| crystal | space group | functional | remark | total magnetic moment per atom [μB per atom] |
|---|---|---|---|---|
| SrMgHgP2 | P21/m | r2SCAN meta-GGA | - | 0.00 |
| intermetallic LiPtGaAl | F-43m | GGA-PBEsol | - | 0.00 |
| intermetallic Ti4Mo2TcCu | P4/mmm | GGA-PBE | - | 0.00 |
| La2C2Cl | C2/c | r2SCAN meta-GGA | - | 0.00 |
| CuCd | Fd-3m | r2SCAN meta-GGA | - | 0.00 |
| KLiHfTe3 (potassium lithium hafnium telluride) | P2_1/m | r2SCAN meta-GGA | - | 0.00 |
| CaZnSb2 | P4/nmm | GGA-PBEsol | - | 0.00 |
| Lu3Cu4Si4 (lutetium copper silicide) | Immm | r2SCAN+rVV10 | - | 0.00 |
| InRhF6 (indium rhodium fluoride) | R-3 | r2SCAN+rVV10 | - | 0.00 |
| PbAg4SI4 | P6_3mc | r2SCAN meta-GGA | - | 0.00 |
| KZnInTe3 (potassium zinc indium telluride) | Cc | r2SCAN meta-GGA | - | 0.00 |
| KZnScTe3 (potassium zinc scandium telluride) | Cmcm | r2SCAN meta-GGA | - | 0.00 |
| Zn2Sr2SbAs3 | Imm2 | r2SCAN+rVV10 | - | 0.00 |
| Ca3Ge3Te2S4 | P-3m1 | r2SCAN meta-GGA | - | 0.00 |
| NaBiCl4 (sodium bismuth chloride) | P-1 | r2SCAN+rVV10 | - | 0.00 |
| LiMg2AlS4 | P3m1 | r2SCAN meta-GGA | - | 0.00 |
| NbSb2 (niobium antimonide) | C2/m | vdW-DF3-opt2 | - | 0.00 |
| YRu3Si2 (yttrium ruthenium silicide) | P6/mmm | r2SCAN meta-GGA | the magnetic order is undecided | 0.15 |
| intermetallic NaSrHg2Sn2 | P-6m2 | r2SCAN meta-GGA | - | 0.00 |
| LiSH | Ama2 | r2SCAN meta-GGA | - | 0.00 |
| BiSb | R-3m | r2SCAN meta-GGA | - | 0.00 |
| KLaSnSe4 (potassium lanthanum tin selenide) | P2_1 | r2SCAN meta-GGA | - | 0.00 |
| InSiHS | P-3m1 | r2SCAN+rVV10 | - | 0.00 |
| YNiSi (yttrium nickel silicide) | I4_1md | r2SCAN meta-GGA | - | 0.00 |
| LiRhSeS | P3m1 | r2SCAN meta-GGA | - | 0.00 |
| intermetallic MgPdZn2 | F-43m | r2SCAN meta-GGA | - | 0.00 |
| In2MoS2 (indium molybdenum sulfide) | P3m1 | r2SCAN+rVV10 | - | 0.00 |
| Ga2SrBr5F | P2_12_12_1 | r2SCAN meta-GGA | - | 0.00 |
| Na2AgP (sodium silver phosphide) | Cmcm | r2SCAN meta-GGA | - | 0.00 |
| Rb2PdH4 | I4/mmm | r2SCAN+rVV10 | - | 0.00 |
| ferroelectric perovskite TiCdO3 | Pna2_1 | r2SCAN meta-GGA | - | 0.00 |
| RaAu2Si2 | I4/mmm | r2SCAN meta-GGA | - | 0.00 |